* SrBi2O4 (100) on a Ba2ZrO4 (001) substrate: r²SCAN+rVV10 with HSE06 band edges ΔE_v (film relative to the substrate) -0.58 eV, ΔE_c (film relative to the substrate) -1.65 eV
* Ca (111) in contact with diamond-structured C (110): r²SCAN+rVV10 with HSE06 band edges electron barrier height 3.98 eV
* Zr substituting for Ni at the NiSi(101)/Si(111) interface, 1.95×10¹⁴ per cm²: DFT-r2SCAN (remark: another sort of site lies lower; a lone dopant may differ; an idealized interface; this method failed its lab check) barrier height for electrons (Φ_B,n) 0.48 eV, p-type Schottky barrier height 0.30 eV
* TiRh3 on top of Si (111): DFT-r2SCAN energy per unit interface area -2.31 J/m2
* Ca3GeO (001)/MgF2 (110) junction: r²SCAN+rVV10 interfacial work of separation 0.87 J/m2, minimum distance across the interface d_min 2.34 Å, interfacial dipole -0.75 eV
* interface of BaSnO3 with Y0.5Bi0.5Sc0.25Lu0.75O3 grown on BaSnO3(001): a dielectric-dependent hybrid + spin-orbit coupling (remark: this method failed a lab check: barrier for electrons) ΔE_c (second layer relative to the first layer) 2.578 eV
* MoSSe monolayer (Se side down) on a Sb (01-12) electrode: r²SCAN+rVV10 with HSE06 band edges (remark: this method failed a lab check: a barrier's change between two contacts, against spectra) electron barrier height 0.708 eV, hole barrier height 1.24 eV
* substitutional C on the Si site at the C49-TiSi2(010)/Si(001) interface, 1.69×10¹⁴ per cm²: DFT-r2SCAN (remark: another sort of site lies lower; a lone dopant may differ; an idealized interface; this method failed its lab check) barrier height for electrons (Φ_B,n) 0.41 eV, p-type Schottky barrier height 0.37 eV
* AuGa2 on top of c-BN (110): r²SCAN with HSE06 band edges (remark: this method failed its lab check) electron barrier height 2.36 eV, hole barrier height 3.42 eV
* CuAl2 (110) contact on RuP2 (101): r²SCAN+rVV10 with HSE06 band edges (remark: this method failed a lab check: a barrier's change between two metals on one substrate) electron barrier height 0.37 eV, hole barrier height 0.67 eV
* S-for-P substitution at the Au/InP interface, Au(001) on InP(001), 1.43×10¹⁴ per cm²: DFT-r2SCAN (remark: a lone dopant may differ; an idealized interface; this method failed its lab check on Si and Ge) change in n-type Schottky barrier height (doped − undoped) -0.30 eV
* ErSb on top of GaN (0001): r²SCAN with HSE06 band edges (remark: this method failed its lab check; 4f levels left out) electron barrier height 0.61 eV, hole barrier height 2.54 eV